Calculated properties

According to r2SCAN with HSE06 band edges, 6H-SiC(0001) covered by ReO₃ (remark: this method failed its lab check) has an electron barrier of 0.68 eV and a hole barrier of 2.23 eV.

At the r2SCAN+rVV10 with HSE06 band edges level, Ti(0001) in contact with Hf-ended SrHfO₃(101) shows an electron barrier of 1.43 eV.

According to r2SCAN with HSE06 band edges, BAs(001) covered by Pt (remark: this method failed a lab check: a barrier's change between two contacts on one III–V crystal; this method failed a lab check: a barrier's change between two nitrides or other such compounds on Si or Ge) has an electron barrier of 1.41 eV and a hole barrier of 0.36 eV.

According to r2SCAN with HSE06 band edges, AlGaN₂(0001) covered by Ti₂AlN (remark: this method failed its lab check) has an electron barrier of 2.35 eV and a hole barrier of 1.83 eV.